Simulation summary

When Ti4GeSi [I422] is calculated with HSE12, the theoretical band gap is 0.00 eV. When trigonal AgC2N3 [P3121] is calculated with hybrid DFT (HSE06), the theoretical band gap is 4.53 eV. When AgTi₄ [I4/mmm] is calculated with DFT (r2SCAN) (remark: without LO-TO splitting), the top optical phonon is 250 cm⁻¹. We ran hybrid DFT (HSE06) on WAs2 [C2/m] (+1.2% biaxial strain in the (010) plane) and found that its density of states within about 0.2 eV of the Fermi level is 0.228 states/eV per atom, its energy relative to the unstrained cell is 5.715 meV/atom and its mean in-plane stress, positive in tension is 4.571 GPa. We ran hybrid DFT (HSE06) on Ba₂LaTaO₆ [R3̄] ((101̄0)-plane biaxial strain: +2.4%) and found that its lowest optical phonon at the zone centre (negative if imaginary) is 54.52 cm⁻¹. We ran PBEsol+SOC on Mg3CdSe4 [P-4m2] and found that its lowest optical phonon at the zone centre (negative if imaginary) is 44.31 cm⁻¹. When Be3ZnSe4 [P-43m] (+1.5% biaxial strain in the (110) plane, other dimensions held) is calculated with M05-2X, the theoretical smallest direct gap is 5.663 eV. When CrPtS2 [R-3m] is calculated with PBEsol+DMFT, the largest lasting moment of a d shell in the paramagnet is 0.957 μB, the largest instantaneous moment of a d shell is 2.122 μB and the mass enhancement of the quasiparticles is 1.751.